Computed values

RPA, on RPBE's structures run on NdZnGa₃ (space group No. 107), (112) facet, sites: 1 finished: adsorption energy ΔE_ads of H at the random-phase approximation (RPA) level = -0.15 eV
RPA, on RPBE's structures run on SrPd (space group Cmcm), (010) surface, sites: 2 finished: adsorption energy ΔE_ads of H at the random-phase approximation (RPA) level = -0.49 eV, adsorption energy of CO in the random phase approximation = -0.65 eV, atomic hydrogen adsorption energy minus CO adsorption energy within the random-phase approximation (RPA) = 0.15 eV
RPA, on RPBE's structures run on Ca₂Pd₅As₂ (space group No. 123), (001) facet finished: adsorption energy ΔE_ads of H at the random-phase approximation (RPA) level = 0.34 eV, adsorption energy of CO in the random phase approximation = -0.38 eV, atomic hydrogen adsorption energy minus CO adsorption energy within the random-phase approximation (RPA) = 0.71 eV
RPA, on RPBE's structures run on Ta₂NbC₂ (space group No. 166), (0001) facet, sites: 1 finished: adsorption energy ΔE_ads of H at the random-phase approximation (RPA) level = -1.09 eV
RPA, on RPBE's structures run on LiRh (space group No. 187), (0001) facet finished: adsorption energy ΔE_ads of H at the random-phase approximation (RPA) level = -0.46 eV
RPA, on RPBE's structures run on HfNiBi (space group F-43m), (110) surface, sites: 1 finished: adsorption energy ΔE_ads of H at the random-phase approximation (RPA) level = -0.98 eV
RPA, on RPBE's structures run on HfPd3 (space group Pm-3m), (111) surface, sites: 2 finished: adsorption energy ΔE_ads of H at the random-phase approximation (RPA) level = -0.69 eV, adsorption energy of CO in the random phase approximation = -0.67 eV, atomic hydrogen adsorption energy minus CO adsorption energy within the random-phase approximation (RPA) = -0.03 eV
RPA, on RPBE's structures run on MnP-type palladium monogermanide (space group No. 62), (011) facet, sites: 1 finished: adsorption energy ΔE_ads of H at the random-phase approximation (RPA) level = -0.15 eV
RPA, on RPBE's structures run on Cs₄Au₇Sn₂ (space group No. 166), (0001) facet, sites: 1 (remark: relaxed again to a volume 11% larger than its try's) finished: adsorption energy ΔE_ads of H at the random-phase approximation (RPA) level = -0.18 eV
the study of adsorption in the RPA (on RPBE's orbitals and r2SCAN's structures) run on ordered Cd₀.₁₂₅Zn₀.₈₇₅O (space group No. 156), (101̄0) facet, sites: 1 finished: adsorption energy ΔE_ads of H at the random-phase approximation (RPA) level = -0.21 eV
RPA, on RPBE's structures run on TiZnAl₂ (space group No. 123), (111) facet, sites: 1 finished: adsorption energy ΔE_ads of H at the random-phase approximation (RPA) level = -0.41 eV, adsorption energy of OH in the random phase approximation = -1.26 eV, atomic hydrogen adsorption energy minus OH adsorption energy within the random-phase approximation (RPA) = 0.84 eV
RPA, on RPBE's structures run on Rh₃AuZn₄ (space group No. 47), (001) facet finished: adsorption energy ΔE_ads of H at the random-phase approximation (RPA) level = -0.58 eV, adsorption energy of CO in the random phase approximation = -1.63 eV, atomic hydrogen adsorption energy minus CO adsorption energy within the random-phase approximation (RPA) = 1.05 eV
RPA, on RPBE's structures run on Cu3Au-type Pt₃Zn, (111) facet finished: adsorption energy ΔE_ads of H at the random-phase approximation (RPA) level = -0.46 eV, adsorption energy of CO in the random phase approximation = -1.28 eV, atomic hydrogen adsorption energy minus CO adsorption energy within the random-phase approximation (RPA) = 0.82 eV
RPA, on RPBE's structures run on Pd₃S₄ (space group No. 166), (0001) facet, sites: 1 finished: adsorption energy ΔE_ads of H at the random-phase approximation (RPA) level = -0.11 eV, adsorption energy of OOH in the random phase approximation = 4.13 eV, atomic hydrogen adsorption energy minus OOH adsorption energy within the random-phase approximation (RPA) = -4.24 eV
RPA, on RPBE's structures run on Ca₃Pd₂AsP₂ (space group No. 63), (001) facet finished: adsorption energy ΔE_ads of H at the random-phase approximation (RPA) level = -0.43 eV, adsorption energy of CO in the random phase approximation = -0.98 eV, atomic hydrogen adsorption energy minus CO adsorption energy within the random-phase approximation (RPA) = 0.56 eV
RPA, on RPBE's structures run on La₃Pd₄P₄ (space group No. 71), (001) facet, sites: 1 finished: adsorption energy ΔE_ads of H at the random-phase approximation (RPA) level = -0.53 eV